Relaxed structures from a DFT study of interstitial Al at the 90° Shockley partial in Si (Fd-3m)

They can include metastable forms and reference structures, such as a clean host or a free molecule. Learned potentials proposed many of the starting structures, and made any amorphous part.

The defect in the dipole's cell (AlSi576, charge -1), relaxed in r2SCAN:
577
Lattice="18.8433 -18.9121 -0.0004 21.0148 18.9121 -0.0003 0 0 15.3992" pbc="T T T"
Si 16.477 -12.986 0.031
Si 23.093 -12.993 0.044
Si 18.688 -12.202 0.031
Si 25.265 -12.156 0.041
Si 11.94 -9.843 0.022
Si 7.48 -6.655 0.043
Si 9.708 -5.786 0.042
Si 30.767 3.392 0.033
Si 30.744 5.806 0.026
Si 32.972 6.673 0.03
Si 26.269 9.047 0.003
Si 21.797 9.842 0.001
Si 28.504 9.86 0.024
Si 15.17 12.171 0.015
Si 21.76 12.203 0.029
Si 17.35 12.992 0.02
Si 23.975 12.992 0.04
Si 21.019 -16.156 0.088
Si 16.586 -15.344 0.061
Si 9.696 -3.371 0.065
Si 31.81 -2.907 0.054
Si 5.071 -2.751 0.099
Si 38.014 -0.394 0.12
Si 35.789 0.416 0.129
Si 35.397 2.766 0.057
Si 8.659 2.9 0.129
Si 4.352 3.566 0.096
Si 17.255 15.342 0.056
Si 23.876 15.353 0.077
Si 19.433 16.153 0.068
Si 4.746 -0.395 0.249
Si 2.49 0.398 0.17
Si 31.457 -0.611 0.333
Si 9.097 0.621 0.532
Si 29.26 -0.617 1.39
Si 11.362 0.63 1.433
Si 15.736 -0.398 1.703
Si 19.853 -3.572 1.849
Si 13.146 -3.472 1.827
Si 28.637 -2.859 1.79
Si 15.439 -2.742 1.83
Si 17.992 0.39 1.778
Si 18.298 2.737 1.832
Si 11.786 2.912 1.789
Si 14.001 3.6 1.812
Si 14.062 5.94 1.848
Si 15.301 -9.835 1.922
Si 21.948 -9.849 1.924
Si 28.525 -9.792 1.872
Si 17.526 -9.062 1.917
Si 10.833 -9.007 1.949
Si 24.144 -9.038 1.917
Si 30.726 -6.755 1.864
Si 17.542 -6.704 1.882
Si 24.156 -6.693 1.887
Si 32.917 -5.971 1.945
Si 19.768 -5.924 1.88
Si 26.364 -5.912 1.869
Si 13.087 -5.849 1.879
Si 26.416 -3.569 1.853
Si 22.077 -2.786 1.85
Si 22.323 -0.449 1.852
Si 24.593 0.311 1.926
Si 25.028 2.701 1.92
Si 20.536 3.54 1.855
Si 27.344 3.515 1.867
Si 20.649 5.899 1.881
Si 27.4 5.912 1.903
Si 16.27 6.704 1.872
Si 22.885 6.687 1.897
Si 29.649 6.668 1.945
Si 9.696 6.803 1.866
Si 16.287 9.049 1.903
Si 22.913 9.052 1.921
Si 29.632 9.058 1.948
Si 11.903 9.835 1.87
Si 18.486 9.849 1.915
Si 25.142 9.84 1.93
Si 18.445 12.204 1.946
Si 17.709 -16.146 2.001
Si 19.906 -15.354 2.006
Si 13.125 -12.994 1.957
Si 19.796 -12.998 1.965
Si 15.344 -12.201 1.951
Si 21.993 -12.202 1.963
Si 10.835 -6.611 1.955
Si 6.325 -5.888 1.975
Si 32.856 -3.639 1.994
Si 6.25 -3.516 2.012
Si 35.002 -2.768 1.984
Si 8.47 -2.649 2.026
Si 32.032 2.697 1.962
Si 5.45 2.767 2.032
Si 34.237 3.552 1.973
Si 7.578 3.662 2.041
Si 7.518 5.994 1.972
Si 25.115 12.212 1.959
Si 20.645 12.997 1.958
Si 20.541 15.354 1.994
Si 22.738 16.147 2.009
Si 1.423 -0.404 2.092
Si 34.776 -0.404 2.062
Si 32.569 0.37 2.126
Si 39.031 0.405 2.073
Al 27.134 0.837 2.147
Si 5.815 0.419 2.199
Si 8.094 -0.311 2.389
Si 12.377 -0.304 3.428
Si 14.667 0.406 3.605
Si 29.359 0.375 3.584
Si 29.611 -3.68 3.75
Si 12.025 -2.646 3.745
Si 19.032 -0.416 3.721
Si 21.263 0.399 3.749
Si 15.008 2.749 3.728
Si 10.785 3.761 3.74
Si 18.629 -9.858 3.849
Si 25.228 -9.823 3.846
Si 20.84 -9.074 3.845
Si 14.187 -9.032 3.845
Si 27.426 -9.043 3.8
Si 14.2 -6.66 3.81
Si 20.848 -6.723 3.811
Si 27.417 -6.722 3.794
Si 29.629 -6 3.781
Si 16.445 -5.904 3.803
Si 23.055 -5.934 3.809
Si 23.112 -3.593 3.782
Si 16.533 -3.546 3.764
Si 18.783 -2.764 3.773
Si 25.32 -2.85 3.787
Si 21.619 2.74 3.775
Si 28.616 2.69 3.75
Si 17.233 3.535 3.758
Si 23.88 3.532 3.801
Si 17.338 5.891 3.792
Si 23.999 5.897 3.813
Si 10.789 6.067 3.779
Si 13.007 6.749 3.777
Si 19.554 6.691 3.807
Si 26.249 6.682 3.821
Si 13.003 9.072 3.792
Si 19.581 9.05 3.835
Si 15.202 9.842 3.831
Si 21.798 9.841 3.848
Si 21.02 -16.156 3.939
Si 16.57 -15.354 3.92
Si 16.464 -12.995 3.886
Si 23.093 -12.995 3.894
Si 18.676 -12.214 3.885
Si 25.265 -12.157 3.89
Si 11.956 -9.816 3.874
Si 7.483 -6.655 3.895
Si 9.71 -5.785 3.893
Si 9.699 -3.371 3.916
Si 5.073 -2.751 3.949
Si 31.743 -2.814 3.894
Si 35.374 2.761 3.924
Si 30.866 3.505 3.877
Si 4.352 3.565 3.946
Si 30.795 5.884 3.876
Si 33.008 6.715 3.883
Si 26.27 9.059 3.853
Si 28.507 9.861 3.876
Si 15.165 12.178 3.867
Si 21.762 12.202 3.878
Si 17.343 13.002 3.875
Si 23.977 12.992 3.889
Si 17.244 15.355 3.914
Si 23.878 15.352 3.927
Si 19.424 16.158 3.925
Si 25.737 -0.548 3.963
Si 31.519 -0.457 4.036
Si 37.959 -0.395 4.008
Si 2.497 0.399 4.022
Si 35.7 0.403 4.042
Si 8.659 2.899 3.979
Si 4.751 -0.395 4.099
Si 9.1 0.621 4.382
Si 27.94 -0.624 5.131
Si 11.366 0.63 5.283
Si 28.491 -2.871 5.612
Si 15.729 -0.399 5.561
Si 17.98 0.39 5.64
Si 11.787 2.912 5.639
Si 27.315 3.439 5.647
Si 28.523 -9.793 5.723
Si 30.724 -6.766 5.702
Si 17.541 -6.705 5.735
Si 24.114 -6.737 5.74
Si 26.319 -6.003 5.729
Si 13.083 -5.854 5.731
Si 19.767 -5.921 5.734
Si 26.335 -3.693 5.708
Si 19.857 -3.565 5.705
Si 13.143 -3.476 5.68
Si 22.079 -2.764 5.708
Si 15.437 -2.745 5.684
Si 22.295 -0.414 5.675
Si 24.501 0.401 5.696
Si 18.294 2.736 5.683
Si 24.992 2.718 5.697
Si 20.534 3.539 5.699
Si 14.002 3.599 5.661
Si 27.377 5.836 5.714
Si 14.063 5.939 5.697
Si 20.649 5.898 5.728
Si 16.271 6.701 5.72
Si 22.884 6.687 5.739
Si 9.695 6.802 5.716
Si 16.288 9.046 5.749
Si 11.903 9.826 5.714
Si 13.109 -13.006 5.818
Si 19.79 -13.007 5.816
Si 15.333 -12.21 5.809
Si 21.985 -12.216 5.815
Si 21.932 -9.868 5.776
Si 15.295 -9.842 5.776
Si 17.523 -9.065 5.771
Si 24.124 -9.07 5.77
Si 10.823 -9.02 5.801
Si 10.829 -6.619 5.808
Si 6.326 -5.888 5.825
Si 32.898 -5.944 5.779
Si 32.826 -3.6 5.818
Si 34.976 -2.754 5.84
Si 34.208 3.535 5.845
Si 7.517 5.994 5.822
Si 29.622 6.638 5.793
Si 29.622 9.037 5.801
Si 22.912 9.052 5.768
Si 18.486 9.849 5.762
Si 25.141 9.845 5.778
Si 18.445 12.204 5.793
Si 25.115 12.214 5.81
Si 20.646 12.995 5.807
Si 20.541 15.351 5.843
Si 17.706 -16.15 5.853
Si 19.902 -15.36 5.856
Si 6.252 -3.516 5.862
Si 8.472 -2.649 5.876
Si 1.427 -0.406 5.938
Si 39.037 0.404 5.921
Si 31.984 2.697 5.851
Si 5.451 2.767 5.882
Si 7.579 3.662 5.891
Si 22.739 16.144 5.858
Si 34.572 -0.41 5.966
Si 5.818 0.42 6.049
Si 32.259 0.34 6.096
Si 8.097 -0.311 6.24
Si 12.374 -0.305 7.281
Si 27.764 0.337 7.314
Si 14.664 0.405 7.461
Si 29.614 -6.009 7.599
Si 29.589 -3.69 7.553
Si 23.148 -3.556 7.637
Si 16.532 -3.548 7.617
Si 18.786 -2.762 7.627
Si 25.357 -2.766 7.617
Si 12.023 -2.647 7.597
Si 19.043 -0.409 7.579
Si 25.544 -0.404 7.611
Si 21.279 0.401 7.611
Si 28.364 2.645 7.601
Si 15.008 2.749 7.58
Si 21.621 2.745 7.622
Si 17.232 3.534 7.609
Si 23.89 3.535 7.627
Si 10.786 3.762 7.59
Si 17.338 5.891 7.641
Si 10.79 6.068 7.63
Si 13.008 6.75 7.626
Si 26.249 6.655 7.65
Si 13.003 9.073 7.639
Si 16.466 -12.995 7.738
Si 23.091 -12.999 7.746
Si 18.678 -12.212 7.736
Si 25.263 -12.163 7.743
Si 11.931 -9.853 7.725
Si 18.633 -9.853 7.701
Si 25.225 -9.831 7.699
Si 14.167 -9.054 7.697
Si 20.845 -9.064 7.697
Si 27.424 -9.06 7.659
Si 7.48 -6.659 7.745
Si 14.19 -6.674 7.661
Si 20.858 -6.708 7.665
Si 27.412 -6.745 7.651
Si 16.439 -5.91 7.655
Si 23.067 -5.909 7.662
Si 9.707 -5.789 7.744
Si 30.717 3.371 7.74
Si 30.72 5.789 7.732
Si 23.993 5.897 7.66
Si 19.556 6.69 7.655
Si 32.953 6.659 7.736
Si 19.582 9.05 7.683
Si 26.27 9.04 7.69
Si 15.201 9.846 7.67
Si 21.799 9.84 7.697
Si 28.502 9.855 7.724
Si 15.16 12.184 7.697
Si 21.762 12.201 7.727
Si 17.341 13.001 7.719
Si 23.977 12.991 7.74
Si 21.021 -16.159 7.789
Si 16.57 -15.354 7.771
Si 9.698 -3.374 7.767
Si 31.738 -2.863 7.763
Si 5.074 -2.752 7.798
Si 37.944 -0.4 7.832
Si 35.373 2.759 7.776
Si 8.66 2.9 7.829
Si 4.352 3.562 7.796
Si 17.24 15.354 7.756
Si 23.879 15.351 7.777
Si 19.421 16.154 7.769
Si 4.753 -0.396 7.948
Si 2.498 0.397 7.869
Si 35.679 0.397 7.862
Si 31.258 -0.584 8.105
Si 9.1 0.622 8.232
Si 28.991 -0.61 9.058
Si 11.364 0.631 9.134
Si 15.733 -0.4 9.416
Si 30.718 -6.755 9.539
Si 26.404 -3.586 9.537
Si 13.142 -3.478 9.531
Si 28.616 -2.885 9.485
Si 15.436 -2.745 9.536
Si 22.343 -0.399 9.54
Si 17.989 0.391 9.497
Si 18.299 2.738 9.533
Si 11.788 2.913 9.49
Si 27.266 3.487 9.542
Si 14.003 3.6 9.512
Si 14.064 5.941 9.547
Si 21.946 -9.851 9.625
Si 15.293 -9.845 9.625
Si 28.524 -9.798 9.579
Si 17.522 -9.063 9.62
Si 24.141 -9.042 9.62
Si 17.545 -6.702 9.586
Si 24.151 -6.7 9.587
Si 32.909 -5.977 9.628
Si 13.08 -5.858 9.581
Si 19.773 -5.912 9.586
Si 26.354 -5.925 9.567
Si 19.871 -3.555 9.557
Si 22.099 -2.749 9.562
Si 24.575 0.408 9.561
Si 24.967 2.744 9.565
Si 20.538 3.54 9.552
Si 20.649 5.899 9.579
Si 27.345 5.861 9.585
Si 29.602 6.627 9.648
Si 16.272 6.704 9.567
Si 22.884 6.687 9.591
Si 9.697 6.799 9.57
Si 16.287 9.05 9.592
Si 22.912 9.05 9.619
Si 11.9 9.834 9.557
Si 18.487 9.847 9.611
Si 25.144 9.831 9.624
Si 18.444 12.202 9.64
Si 17.71 -16.148 9.699
Si 19.906 -15.355 9.704
Si 13.099 -13.02 9.663
Si 19.796 -13 9.665
Si 15.325 -12.214 9.655
Si 21.992 -12.204 9.664
Si 10.816 -9.028 9.651
Si 10.826 -6.625 9.657
Si 6.324 -5.891 9.674
Si 32.845 -3.649 9.666
Si 6.251 -3.518 9.711
Si 34.981 -2.762 9.684
Si 8.47 -2.65 9.726
Si 31.965 2.66 9.685
Si 5.453 2.766 9.731
Si 34.187 3.523 9.684
Si 7.579 3.661 9.742
Si 7.518 5.992 9.673
Si 29.615 9.03 9.65
Si 25.116 12.205 9.657
Si 20.645 12.991 9.655
Si 20.541 15.349 9.688
Si 22.738 16.144 9.704
Si 1.42 -0.407 9.778
Si 34.626 -0.412 9.808
Si 39.026 0.402 9.752
Si 32.346 0.317 9.947
Si 5.821 0.419 9.897
Si 8.097 -0.312 10.088
Si 12.374 -0.305 11.13
Si 28.052 0.311 11.122
Si 14.664 0.408 11.312
Si 29.645 -3.72 11.43
Si 12.021 -2.647 11.445
Si 19.062 -0.408 11.434
Si 25.757 -0.398 11.4
Si 28.404 2.648 11.444
Si 15.01 2.752 11.431
Si 10.785 3.76 11.441
Si 18.64 -9.847 11.548
Si 25.23 -9.822 11.548
Si 14.169 -9.053 11.545
Si 20.854 -9.053 11.545
Si 27.424 -9.039 11.504
Si 14.192 -6.673 11.51
Si 20.876 -6.695 11.512
Si 27.419 -6.716 11.494
Si 29.635 -6.028 11.468
Si 16.442 -5.909 11.505
Si 23.089 -5.889 11.509
Si 16.537 -3.547 11.467
Si 23.187 -3.533 11.482
Si 18.793 -2.759 11.478
Si 25.409 -2.738 11.464
Si 21.309 0.402 11.471
Si 21.617 2.749 11.483
Si 17.237 3.537 11.461
Si 23.876 3.543 11.496
Si 17.339 5.895 11.492
Si 23.985 5.902 11.522
Si 10.79 6.065 11.482
Si 19.559 6.688 11.509
Si 26.238 6.668 11.521
Si 13.006 6.754 11.474
Si 19.583 9.047 11.534
Si 13.001 9.078 11.486
Si 15.205 9.835 11.522
Si 21.024 -16.156 11.635
Si 16.57 -15.353 11.613
Si 16.467 -12.993 11.583
Si 23.095 -12.994 11.594
Si 18.681 -12.206 11.583
Si 25.266 -12.156 11.591
Si 11.932 -9.853 11.574
Si 7.479 -6.659 11.595
Si 9.706 -5.789 11.593
Si 9.696 -3.374 11.616
Si 31.794 -2.897 11.613
Si 5.072 -2.753 11.646
Si 35.374 2.756 11.615
Si 30.736 3.377 11.584
Si 4.355 3.566 11.645
Si 30.728 5.793 11.578
Si 32.957 6.661 11.584
Si 26.266 9.049 11.552
Si 21.801 9.832 11.552
Si 28.501 9.854 11.575
Si 15.168 12.167 11.55
Si 21.763 12.195 11.578
Si 17.344 12.997 11.567
Si 23.977 12.986 11.586
Si 17.246 15.349 11.601
Si 23.878 15.348 11.623
Si 19.425 16.154 11.615
Si 37.967 -0.397 11.68
Si 2.501 0.399 11.708
Si 35.714 0.4 11.707
Si 8.659 2.899 11.679
Si 4.753 -0.396 11.792
Si 31.368 -0.612 11.927
Si 9.096 0.62 12.082
Si 29.16 -0.562 12.97
Si 11.361 0.63 12.983
Si 28.659 -2.84 13.331
Si 15.737 -0.398 13.263
Si 17.994 0.391 13.344
Si 11.788 2.911 13.339
Si 28.523 -9.79 13.424
Si 30.731 -6.769 13.404
Si 17.553 -6.697 13.433
Si 24.165 -6.684 13.436
Si 13.081 -5.856 13.429
Si 19.783 -5.907 13.433
Si 26.37 -5.898 13.419
Si 26.443 -3.553 13.394
Si 13.141 -3.476 13.378
Si 19.887 -3.549 13.403
Si 15.436 -2.744 13.382
Si 22.122 -2.743 13.405
Si 22.427 -0.398 13.376
Si 24.701 0.396 13.378
Si 18.3 2.739 13.389
Si 24.993 2.739 13.413
Si 20.543 3.537 13.415
Si 27.287 3.47 13.387
Si 14.001 3.604 13.36
Si 14.061 5.946 13.397
Si 20.65 5.897 13.438
Si 27.359 5.852 13.44
Si 16.271 6.705 13.42
Si 9.695 6.804 13.417
Si 16.287 9.049 13.449
Si 11.905 9.825 13.415
Si 17.718 -16.144 13.542
Si 13.108 -13.016 13.509
Si 19.801 -12.994 13.512
Si 15.332 -12.211 13.502
Si 21.997 -12.197 13.512
Si 15.298 -9.841 13.473
Si 21.954 -9.843 13.473
Si 17.528 -9.059 13.468
Si 10.819 -9.025 13.5
Si 24.148 -9.03 13.468
Si 10.827 -6.622 13.505
Si 32.923 -5.992 13.484
Si 6.322 -5.888 13.524
Si 32.878 -3.668 13.521
Si 35.004 -2.764 13.536
Si 31.979 2.658 13.528
Si 34.199 3.525 13.529
Si 7.518 5.994 13.522
Si 29.612 6.629 13.496
Si 22.889 6.674 13.461
Si 22.913 9.043 13.48
Si 29.618 9.032 13.499
Si 18.487 9.846 13.461
Si 25.141 9.838 13.482
Si 18.446 12.2 13.489
Si 25.113 12.21 13.511
Si 20.647 12.992 13.504
Si 20.542 15.349 13.536
Si 19.912 -15.35 13.551
Si 6.248 -3.516 13.561
Si 8.468 -2.649 13.575
Si 1.44 -0.405 13.623
Si 39.06 0.409 13.592
Si 5.45 2.767 13.581
Si 7.578 3.662 13.591
Si 22.74 16.143 13.552
Si 34.676 -0.409 13.654
Si 5.812 0.419 13.748
Si 32.406 0.318 13.767
Si 8.091 -0.311 13.939
Si 12.372 -0.304 14.978
Si 28.063 0.32 15.025
Si 14.66 0.408 15.156
Si 27.421 -6.716 15.343
Si 29.637 -6.022 15.322
Si 29.65 -3.712 15.277
Si 16.537 -3.545 15.311
Si 23.184 -3.538 15.333
Si 18.791 -2.761 15.318
Si 25.406 -2.742 15.325
Si 12.021 -2.646 15.294
Si 19.079 -0.412 15.271
Si 25.749 -0.399 15.338
Si 21.337 0.393 15.295
Si 21.635 2.736 15.341
Si 28.432 2.672 15.313
Si 15.006 2.752 15.278
Si 17.231 3.538 15.311
Si 10.785 3.761 15.289
Si 17.336 5.895 15.343
Si 10.79 6.067 15.329
Si 13.007 6.753 15.328
Si 13.003 9.076 15.345
Si 18.643 -9.845 15.397
Si 25.23 -9.821 15.396
Si 20.856 -9.053 15.393
Si 14.174 -9.047 15.393
Si 27.425 -9.039 15.352
Si 14.194 -6.668 15.357
Si 20.876 -6.697 15.361
Si 16.443 -5.907 15.351
Si 23.088 -5.892 15.358
Si 23.912 3.496 15.367
Si 24.006 5.873 15.388
Si 19.553 6.693 15.36
Si 26.251 6.664 15.373
Si 19.58 9.052 15.386
Si 15.205 9.838 15.38
